Computed values

ordered Ga$_{0.8}$Al$_{0.2}$P$_{0.4}$Sb$_{0.6}$ (#160) was studied in PET-OMat-S (machine-learned potential), where its second-order elastic constant C$_{44}$ equals 28.56 GPa, its isotropic Poisson ratio (VRH) equals 0.252, its Vickers hardness H$_V$ from an empirical formula equals 4.737 GPa, its longitudinal wave speed c$_L$ in a polycrystal equals 4.525 km/s, its polycrystalline shear wave velocity equals 2.605 km/s and its Debye temperature derived from elastic moduli equals 289.5 K.
Within MACE-MPA-0 (machine-learned potential), Sr$_2$NbSnO$_6$ (#83) is found to have a second-order elastic constant C$_{44}$ of 67.02 GPa, an isotropic Poisson ratio (VRH) of 0.263, a longitudinal wave speed c$_L$ in a polycrystal of 6.123 km/s, a polycrystalline shear wave velocity of 3.472 km/s and a Debye temperature derived from elastic moduli of 479.6 K.
Within PET-OMAD-S (machine-learned potential), rubidium tetrachloroplatinate (#123) is found to have a second-order elastic constant C$_{44}$ of 7.64 GPa, an isotropic Poisson ratio (VRH) of 0.247, a longitudinal wave speed c$_L$ in a polycrystal of 2.414 km/s, a polycrystalline shear wave velocity of 1.399 km/s and a Debye temperature derived from elastic moduli of 146.2 K.
SrHg (#221) was studied in PBE, where its second-order elastic constant C$_{44}$ equals 17.35 GPa, its isotropic Poisson ratio (VRH) equals 0.269, its longitudinal wave speed c$_L$ in a polycrystal equals 2.549 km/s, its polycrystalline shear wave velocity equals 1.433 km/s and its Debye temperature derived from elastic moduli equals 148.8 K.
Li$_2$AsBiO$_6$ (#146) was studied in MACE-MPA-0 (machine-learned potential), where its second-order elastic constant C$_{44}$ equals 7.91 GPa and its isotropic Poisson ratio (VRH) equals 0.334.
SrMgO2 (P4/mmm) was studied in MACE-MPA-0 (machine-learned potential), where its second-order elastic constant C$_{44}$ equals 73.20 GPa, its isotropic Poisson ratio (VRH) equals 0.220, its longitudinal wave speed c$_L$ in a polycrystal equals 6.864 km/s, its polycrystalline shear wave velocity equals 4.113 km/s and its Debye temperature derived from elastic moduli equals 556.8 K.
Within EAM (force field), WMoAl10 (P312) is found to have a second-order elastic constant C$_{44}$ of 14.70 GPa, an isotropic Poisson ratio (VRH) of 0.363, a longitudinal wave speed c$_L$ in a polycrystal of 4.651 km/s, a polycrystalline shear wave velocity of 2.156 km/s and a Debye temperature derived from elastic moduli of 281.3 K.
FeAuNi$_2$ (#166) was studied in SevenNet-0 (machine-learned potential), where its second-order elastic constant C$_{44}$ equals 15.92 GPa, its isotropic Poisson ratio (VRH) equals 0.411, its longitudinal wave speed c$_L$ in a polycrystal equals 3.916 km/s, its polycrystalline shear wave velocity equals 1.526 km/s and its Debye temperature derived from elastic moduli equals 214.6 K.
ZrMoN2 (P-6m2) was studied in PET-MAD-S 1.6 (machine-learned potential), where its second-order elastic constant C$_{44}$ equals 142.3 GPa, its isotropic Poisson ratio (VRH) equals 0.254, its longitudinal wave speed c$_L$ in a polycrystal equals 7.312 km/s, its polycrystalline shear wave velocity equals 4.197 km/s and its Debye temperature derived from elastic moduli equals 627.1 K.
Within r2SCAN, B2 rhodium aluminide (#221) is found to have a second-order elastic constant C$_{44}$ of 122.2 GPa, an isotropic Poisson ratio (VRH) of 0.289, a longitudinal wave speed c$_L$ in a polycrystal of 6.620 km/s, a polycrystalline shear wave velocity of 3.605 km/s and a Debye temperature derived from elastic moduli of 506.5 K.
Mg3SSe2 (I-4m2) was studied in SevenNet-0 (machine-learned potential), where its second-order elastic constant C$_{44}$ equals 25.40 GPa, its isotropic Poisson ratio (VRH) equals 0.335, its longitudinal wave speed c$_L$ in a polycrystal equals 5.048 km/s, its polycrystalline shear wave velocity equals 2.517 km/s and its Debye temperature derived from elastic moduli equals 285.0 K.
LiCoGa$_2$ (#225) was studied in r2SCAN, where its second-order elastic constant C$_{44}$ equals 103.3 GPa, its isotropic Poisson ratio (VRH) equals 0.291, its longitudinal wave speed c$_L$ in a polycrystal equals 5.407 km/s, its polycrystalline shear wave velocity equals 2.935 km/s and its Debye temperature derived from elastic moduli equals 421.8 K.
Hf$_2$TiC$_3$ (#164) was studied in PET-MAD-S 1.6 (machine-learned potential), where its second-order elastic constant C$_{44}$ equals 185.6 GPa, its isotropic Poisson ratio (VRH) equals 0.184, its longitudinal wave speed c$_L$ in a polycrystal equals 6.643 km/s, its polycrystalline shear wave velocity equals 4.133 km/s and its Debye temperature derived from elastic moduli equals 596.5 K.
Ta$_6$VSiC$_4$ (#187) was studied in PET-OMat-S (machine-learned potential), where its second-order elastic constant C$_{44}$ equals 82.55 GPa, its isotropic Poisson ratio (VRH) equals 0.327, its longitudinal wave speed c$_L$ in a polycrystal equals 5.338 km/s, its polycrystalline shear wave velocity equals 2.709 km/s and its Debye temperature derived from elastic moduli equals 383.2 K.
Within LDA, gold is found to have a second-order elastic constant C$_{44}$ of 37.52 GPa, an isotropic Poisson ratio (VRH) of 0.438, a longitudinal wave speed c$_L$ in a polycrystal of 3.411 km/s, a polycrystalline shear wave velocity of 1.130 km/s and a Debye temperature derived from elastic moduli of 149.9 K. Measurements on it find a C44 of 42 GPa (fcc), a Poisson's ratio of 0.42 (fcc, as drawn), a longitudinal speed of sound of 3.2 km/s, a transverse speed of sound of 1.2 km/s (approximate) and a Debye temperature of 170 K (fcc, 298 K).
Within MACE-MPA-0 (machine-learned potential), TiWRu$_2$ (#123) is found to have a second-order elastic constant C$_{44}$ of 122.9 GPa, an isotropic Poisson ratio (VRH) of 0.309, a longitudinal wave speed c$_L$ in a polycrystal of 5.973 km/s, a polycrystalline shear wave velocity of 3.141 km/s and a Debye temperature derived from elastic moduli of 428.6 K.
ordered GaTe$_{0.75}$S$_{0.25}$ (#156) was studied in PET-OMat-S+D3(BJ) (machine-learned potential), where its second-order elastic constant C$_{44}$ equals 8.97 GPa and its isotropic Poisson ratio (VRH) equals 0.233.
wurtzite cadmium oxide (#186) was studied in rev-vdW-DF2, where its second-order elastic constant C$_{44}$ equals 16.41 GPa, its isotropic Poisson ratio (VRH) equals 0.424, its longitudinal wave speed c$_L$ in a polycrystal equals 4.298 km/s, its polycrystalline shear wave velocity equals 1.562 km/s and its Debye temperature derived from elastic moduli equals 206.7 K. As measured, CdO (NaCl structure, Fm-3m) has a Debye temperature of 255 K (diffraction, neutral-atom scattering factors, X-ray Debye-Waller factors).
ordered Ga$_{0.5}$Al$_{0.5}$Sb (#156) was studied in PBE, where its second-order elastic constant C$_{44}$ equals 21.12 GPa, its isotropic Poisson ratio (VRH) equals 0.256, its Vickers hardness H$_V$ from an empirical formula equals 4.080 GPa, its longitudinal wave speed c$_L$ in a polycrystal equals 4.189 km/s, its polycrystalline shear wave velocity equals 2.401 km/s and its Debye temperature derived from elastic moduli equals 255.2 K. When Ga0.5Al0.5Sb (alloy, F-43m) is measured, the Knoop hardness is 335 kgf/mm², or 3.29 GPa (polycrystal).
Ti$_2$BSn (#194) was studied in PET-OMat-S (machine-learned potential), where its second-order elastic constant C$_{44}$ equals 81.72 GPa, its isotropic Poisson ratio (VRH) equals 0.228, its longitudinal wave speed c$_L$ in a polycrystal equals 6.136 km/s, its polycrystalline shear wave velocity equals 3.642 km/s and its Debye temperature derived from elastic moduli equals 475.0 K.
Within PET-MAD-S 1.6 (machine-learned potential), ordered ZnS$_{0.8}$Te$_{0.2}$ (#160) is found to have a second-order elastic constant C$_{44}$ of 28.28 GPa, an isotropic Poisson ratio (VRH) of 0.295, a longitudinal wave speed c$_L$ in a polycrystal of 4.914 km/s, a polycrystalline shear wave velocity of 2.648 km/s and a Debye temperature derived from elastic moduli of 317.7 K.
GaVCSn (#156) was studied in PET-OMat-S (machine-learned potential), where its second-order elastic constant C$_{44}$ equals 32.59 GPa, its isotropic Poisson ratio (VRH) equals 0.343, its longitudinal wave speed c$_L$ in a polycrystal equals 4.670 km/s, its polycrystalline shear wave velocity equals 2.285 km/s and its Debye temperature derived from elastic moduli equals 295.5 K.
Within PET-OMat-S (machine-learned potential), Mg4TiSiO8 (P3m1) is found to have a second-order elastic constant C$_{44}$ of 56.39 GPa, an isotropic Poisson ratio (VRH) of 0.296, a longitudinal wave speed c$_L$ in a polycrystal of 7.357 km/s, a polycrystalline shear wave velocity of 3.962 km/s and a Debye temperature derived from elastic moduli of 587.7 K.
Within PET-MAD-S 1.6 (machine-learned potential), Ta$_6$CN$_2$ (#149) is found to have a second-order elastic constant C$_{44}$ of 154.5 GPa.
BiSb$_3$SeTe$_5$ (#160) was studied in MACE-MPA-0+D3(BJ) (machine-learned potential), where its second-order elastic constant C$_{44}$ equals 25.38 GPa.
AuGaAl (#216) was studied in PBEsol, where its second-order elastic constant C$_{44}$ equals 40.54 GPa, its isotropic Poisson ratio (VRH) equals 0.373, its longitudinal wave speed c$_L$ in a polycrystal equals 4.069 km/s, its polycrystalline shear wave velocity equals 1.833 km/s and its Debye temperature derived from elastic moduli equals 233.6 K.
Within MACE-MPA-0+D3(BJ) (machine-learned potential), ordered In$_{0.5}$Ga$_{0.5}$Sb (#156) is found to have a second-order elastic constant C$_{44}$ of 19.02 GPa, an isotropic Poisson ratio (VRH) of 0.307, a Vickers hardness H$_V$ from an empirical formula of 3.233 GPa, a longitudinal wave speed c$_L$ in a polycrystal of 3.702 km/s, a polycrystalline shear wave velocity of 1.954 km/s and a Debye temperature derived from elastic moduli of 205.5 K.
Within PET-MAD-S 1.6 (machine-learned potential), Ba$_2$InSbO$_6$ (#123) is found to have a second-order elastic constant C$_{44}$ of 69.84 GPa, an isotropic Poisson ratio (VRH) of 0.246, a longitudinal wave speed c$_L$ in a polycrystal of 5.871 km/s, a polycrystalline shear wave velocity of 3.406 km/s and a Debye temperature derived from elastic moduli of 461.9 K.
Within MACE-MPA-0 (machine-learned potential), MnNiS$_2$ (#166) is found to have a second-order elastic constant C$_{44}$ of 42.56 GPa, an isotropic Poisson ratio (VRH) of 0.292, a longitudinal wave speed c$_L$ in a polycrystal of 5.164 km/s, a polycrystalline shear wave velocity of 2.801 km/s and a Debye temperature derived from elastic moduli of 378.5 K.
Hg3S2Se (I-4m2) (on the lattice of Cd3S2Se) was studied in PET-MAD-S 1.6 (machine-learned potential), where its second-order elastic constant C$_{44}$ equals 16.53 GPa, its isotropic Poisson ratio (VRH) equals 0.418, its longitudinal wave speed c$_L$ in a polycrystal equals 3.072 km/s, its polycrystalline shear wave velocity equals 1.153 km/s and its Debye temperature derived from elastic moduli equals 130.8 K.
Within PBEsol, SrVAs$_2$ (#139) is found to have a second-order elastic constant C$_{44}$ of 44.71 GPa.
In2GaAlSe6 (P-6m2) was studied in SevenNet-0 (machine-learned potential), where its second-order elastic constant C$_{44}$ equals 17.94 GPa.